Simulation summary

α-aluminum(III) oxide [R-3c], V_O, charge +1, spin 1/2, about C2 symmetry, nucleus: Al with 5 O at 1.84 to 1.95 Å, with the most spin, mean of 2 alike
functional: PBEsol on HSE06 geometries
quadrupole coupling constant CQ(²⁷Al): 7.05 MHz
Voronoi atomic spin population ρ: 0.210 electrons